gaseous AlCl2(OEt)⁻, doublet, anion of: dichloro(ethoxo)aluminium by ωB97X-D3(BJ) → zero-point vibrational energy 1.992 eV
gas-phase reaction Fe(acac)3 → Fe(acac)2 + acac, acac: acetylacetonato by a collision-limit estimate on r2SCAN-D4//PBE0-D3(BJ) (remark: not checked against measurements; a ground state's spin is unsure) → common logarithm of an upper bound on the high-pressure-limit rate constant in s⁻¹ at 200 °C -5.5, common logarithm of an upper bound on the high-pressure-limit rate constant in s⁻¹ at 300 °C -1.0, common logarithm of an upper bound on the high-pressure-limit rate constant in s⁻¹ at 400 °C 2.2
the reaction Ti(N(CH3)2)* + H* → Ti* + HN(CH3)2* on Si-terminated C54-TiSi2(111) by optB88-vdW//rev-vdW-DF2 (remark: this method puts whole depositions too far uphill) → ΔE of reaction with adsorbates at infinite separation 0.71 eV
amorphous SiO2 with 4.1 OH per nm², band of the O-H stretch of hydrogen-bonded OH bonded to Si (the lower in wavenumber of 2 such; one mode per cell) at the reacting site before the step O-H* + SiH3(NiPr2) → O-SiH3* + HNiPr2, 1.5 nm² cell by DFT (PBEsol) (remark: not checked against measurements; one small patch, and a learned potential made the glass) → out-of-plane IR intensity per cell 21 km/mol
amorphous Al$_2$O$_3$ with 7.2×10¹⁴ OH/cm², reaction O-H* + GaMe3 → O-GaMe2* + CH4 (GaMe3 = trimethylgallium) at a full inhibitor layer of aniline (bound by aniline + OH* → C6H6N* + H2O; 4.5 per nm²), 1.11 nm² cell by ωB97M-V//r2SCAN+rVV10 (remark: not checked against measurements; one patch of a glass that a learned potential made; the slab has a lower form) → E$_{TS}$ − E(separated reactants) 0.89 eV, activation barrier from the adsorbed state 1.34 eV, change in transition-state energy due to the inhibitor (inhibited − uninhibited, most favorable site on each) 1.62 eV, E(adsorbed products) − E(separated reactants) -0.05 eV, energy of the separated products relative to the separated reactants -1.10 eV
HCOOH(a) → CHOH(a) + O(a) on the W(110) facet by harmonic transition-state theory on r2SCAN+rVV10//rev-vdW-DF2 (remark: the same calculation in rev-vdW-DF2 missed its lab check on barriers) → log10 k$_{fwd}$ (s⁻¹) at 200 °C 9.8, log10 k$_{fwd}$ (s⁻¹) at 300 °C 10.4, log10 k$_{fwd}$ (s⁻¹) at 400 °C 10.8, log10 of the reverse rate coefficient in s⁻¹ per surface site at 300 °C, for unit coverages of the reacting species -2.8, reactive sticking coefficient at 300 °C (log10) 0.0
gaseous C4H3F4 (SMILES F[C]1CC(F)C1(F)F) by ωB97M-V//ωB97X-D3(BJ) (remark: not checked against measurements) → AEA 1.52 eV
3C-SiC (space group F-43m), Ge migration by the vacancy mechanism, path: the lowest for long-range travel, on Si's site, paired with a vacancy of Si, charge 0 by DFT (PBEsol) (remark: not checked against measurements) → migration energy barrier 5.38 eV, migration volume (positive if pressure raises the barrier) 10.3 Å³, strain derivative of the migration barrier for biaxial strain in the (001) plane (tensile positive), minimum over orientations -319 meV/%, maximum ∂E$_m$/∂ε$_{biax}$ over orientations, (001) plane, tensile strain positive 75 meV/%, lowest (signed) strain coefficient of the migration energy among orientations, under uniaxial tension along [110] -170 meV/%, largest (most positive) strain coefficient of the migration energy among orientations, under uniaxial tension along [110] 87 meV/%